First-principles data

With r²SCAN0, we obtain for the barium scandium gold telluride BaScAuTe3 (space group Cmcm) a volume of 30.4 Å^3/atom.